| compound | functional | result |
|---|---|---|
| vanadium dihydride (111)/barium fluoride (111) junction | r²SCAN+rVV10 | shortest interatomic distance across the interface 2.19 angstrom; dipole-induced potential shift at the interface 1.52 eV |
| aluminum (100)/lanthanum stannate (100) junction | r²SCAN+rVV10 | shortest interatomic distance across the interface 1.77 angstrom |
| Cmcm Nb2B3(010) on Cmcm InBr(010) | r²SCAN+rVV10 | shortest interatomic distance across the interface 2.90 angstrom; dipole-induced potential shift at the interface 1.21 eV |
| Fd-3m LaPt2(100) on Pbca PdS2(001) | r²SCAN+rVV10 | shortest interatomic distance across the interface 2.35 angstrom; dipole-induced potential shift at the interface -2.11 eV |